DFT results

crystal  space group  case  functional  work function [eV]
GaNi2Ti2Sb  I-42d, #122  (001) surface, 2 Ni termination above Ti  r2SCAN meta-GGA  4.00
Pt2ZrMg  Fm-3m, #225  (100) surface, MgZr termination above 2 Pt  r2SCAN meta-GGA  3.92
RbSb2  C2/m, #12  (20-1) surface, Sb termination above Sb and Rb  r²SCAN+rVV10  3.93
La2BiO2  I4/mmm  (101) surface, ending in half a plane of Bi over O  r2SCAN meta-GGA  3.57
Fe4TaHf  F-43m, #216  (110) surface, 2 Fe termination above HfTaFe2  r2SCAN meta-GGA  4.09
Fe4NdSb12 skutterudite  -  (100) surface, NdSb4 termination above 4 Sb  r2SCAN meta-GGA  4.32
IrLa4Se2S  P2/m, #10  (001) surface, a half-occupied layer of Se termination above La  r²SCAN+rVV10  4.38
MoAgBa2O6  C2/m, #12  (110) surface, a half-occupied layer of Ag termination above BaO2  r2SCAN meta-GGA  3.95
V3Te  Pm-3n, #223  (111) surface, 3 V termination above Te  r2SCAN meta-GGA  3.72
Zn3Pt2MgLa2  Cm, #8  (001) surface, a half-occupied layer of Zn termination above Mg  r2SCAN meta-GGA  3.42
Ti6Co16Si7  Fm-3m  (111) surface, ending in 3 Si over Co, 3 Co, 3 Ti, 3 Co and CoSi4  r2SCAN meta-GGA  4.90
AgMgY  P-62m, #189  (10-10) surface, Mg termination above Ag  r2SCAN meta-GGA  3.59
Sr3Pt4Si2  C2/m  (010) surface, ending in Sr3Pt4Si2 over Sr3Pt4Si2  r2SCAN meta-GGA  3.37
HfTe  P-6m2, #187  (21-31) surface, Hf termination above Te  r2SCAN meta-GGA  3.80
erbium phosphide (ErP)  Fm-3m, #225  (100) surface, ErP termination above ErP  r2SCAN meta-GGA  4.14
SnInAg2S4  Pmn2_1, #31  (010) surface, 2 S termination above 2 Ag  r²SCAN+rVV10  4.82
Ru2NbMg  P4/mmm, #123  (100) surface, a half-occupied layer of Ru termination above MgNb  r2SCAN meta-GGA  3.80
GaRhCoMn  F-43m, #216  (110) surface, GaRhCoMn termination above GaRhCoMn  r2SCAN meta-GGA  4.66
Ir2FeSr6O12  C2/m, #12  (001) surface, 3 O termination above 3 Sr  r2SCAN meta-GGA  2.75
VIr2Al8  Immm  (011) surface, ending in Al over Al and IrAl  r2SCAN meta-GGA  3.81
GaCrSnO6  P42nm  (100) surface, ending in 3 O over GaCrSn  r2SCAN meta-GGA  6.91
GaIn2Pt2PdZr3  Amm2, #38  (010) surface, ZrPdGa termination above In  r2SCAN meta-GGA  4.10
IrMgNd4  F-43m, #216  (110) surface, Mg termination above Ir, 5 Nd and Nd6Mg2Ir2  r2SCAN meta-GGA  3.03
GaZn2Rh4Hf  P4/mmm, #123  (001) surface, a half-occupied layer of ZnGa termination above 2 Rh  r2SCAN meta-GGA  4.42